DFT results

When the reaction cyclo[C(CH2CH3)CH2CHCHCHCH]* → PhEt* + H* on Mo(321) (PhEt: ethylbenzene) is calculated with rev-vdW-DF2 (remark: this method missed its lab check), the intrinsic activation energy of the surface step, from the adsorbed reactant is 0.24 eV.
When an O atom (neighbours Ga at 1.83 Å (which has 4 O), Ga at 1.94 Å (5 O), Zn at 2.05 Å (5 O); H at 2.29 Å; 2.29 Å from the defect) at interstitial H (charge 0; as H on metal; nearest metals Zn at 1.7 Å, Ga at 1.9 Å, Ga at 2.7 Å, Zn at 2.9 Å and Ga at 2.9 Å) in Ga-Zn-O in the amorphous phase (Ga:Zn at. ratio 1:2) is calculated with LAK on r2SCAN geometries (remark: a learned potential made the glass; the structure isn't a minimum in HSE06; this form is never the stable one in HSE06), the ¹⁷O isotropic hyperfine coupling constant is -34.2 MHz, the ¹⁷O hyperfine principal value (smallest in magnitude) is -14.1 MHz, the ¹⁷O hyperfine coupling Ayy (intermediate-magnitude principal value) is -14.5 MHz and the largest-magnitude principal value of the ¹⁷O hyperfine tensor is -74.0 MHz.
When the N–Tl pair (neutral atoms, isolated) (lowest-energy electronic state found) is calculated with scalar-relativistic r2SCAN, the HOMO eigenvalue at an interatomic distance of 0.2 Å is -3.34 eV, the HOMO eigenvalue at an interatomic distance of 0.25 Å is -3.55 eV, the HOMO eigenvalue at an interatomic distance of 0.3 Å is -5.32 eV, the HOMO eigenvalue at an interatomic distance of 0.35 Å is -6.11 eV, the HOMO eigenvalue at an interatomic distance of 0.4 Å is -6.32 eV and the HOMO eigenvalue at an interatomic distance of 0.45 Å is -6.77 eV.
When wurtzite GaN with Sc on 58.3% of the cation sites (stress-free, one quasi-random Sc28Ga20N48 cell, single domain) is calculated with DFT-LDA (remark: the same calculation in r2SCAN+rVV10 missed its lab check; uncertain, as one strain is very soft), the piezo coefficient d33 is 116.1 pm/V, the piezo coefficient d31 is -36.9 pm/V and the piezo coefficient d15 is -1.0 pm/V.